| compound | symmetry | functional | In-site V_zz [×10²¹ V/m²] | EFG asymmetry (In) | absolute value of eQV_zz/h at the indium nucleus [MHz] | highest-frequency In NQR line [MHz] | Ge-site V_zz [×10²¹ V/m²] | EFG asymmetry (Ge) |
|---|---|---|---|---|---|---|---|---|
| In2GeSe | I-42d | r²SCAN+rVV10 | -22.6 | 0.42 | 423 | 69.4 | -0.59 | 0.00 |